formula; symmetry; system; method; theoretical band gap [eV]; expt.
Hg1 Se1 Te2 Zn2; I-4m2, no. 119; -; HSE06@PBE; 1.07; -
zinc-blende GaAs; -; -; GW (G0W0 from PBE); 1.34; band gap 1.42 eV (cubic, direct)
KMgH3; Pm-3m; -1.5% uniaxial strain along [111]; HSE; 3.66; -
B1 ScN; -; -3.6% equibiaxial strain in (001), other strain components zero; GGA-PBEsol; 0.00; unstrained ScN (Fm-3m): band gap 0.9 eV